DFT results

low-density amorphous structure of InGaZnO$_4$ at 5.24 grams per cubic centimetre, O atom (neighbours Zn at 1.91 Å (which has 4 O), In at 2.10 Å (5 O), Zn at 2.10 Å (4 O), In at 2.22 Å (5 O)), quenched structure 4, no defects, broadening of 1 eV, energy axis shifted so the ZnO peak matches experiment by r²SCAN with half a core hole (remark: not checked against measurements; a learned potential made the glass) → O K-edge σ$_{abs}$ at peak 1 of 3 0.94 Mb, X-ray absorption cross-section σ at the 2nd of 3 O K-edge peaks 1.01 Mb, O K-edge absorption cross section at the 3rd of 3 peaks 0.50 Mb
HCl/SiO$_2$(0001) (α-quartz, 2.8 molecules nm⁻² adsorbed on the clean siloxane-bridged surface), 1.44 nm² surface cell by r²SCAN+rVV10 (remark: a rebuilt layer, which a real surface needn't reach) → average Bader charge, before surface modification, on surface O atoms that receive 1 added H -1.68 e, mean Bader charge of surface O bonded to 1 added H, after modification -1.49 e, average initial length of the O–Si back bonds left unbroken by the modification, for surface O atoms that bond to 1 added H 1.622 Å, final mean length of surviving O–Si back bonds at surface O coordinated by 1 added H 1.611 Å